DFT results

Formula; System; Method; Remark; Transition level above valence band of Si (+2/0) [eV]; Transition level below conduction band of Si (+2/0) [eV]; Transition level above valence band of amorphous SiO2 (+2/0) [eV]; Transition level below conduction band of amorphous SiO2 (+2/0) [eV]
O vacancy close to the Si(111)/SiO₂ interface; 2.5 Å deep in the a-SiO₂ layer measured from interface 2, bonded to 2 Si; DFT-HSE06; "one site in one model; one charge is only metastable; this method missed its lab check"; -0.87; 2.00; 2.74; 4.73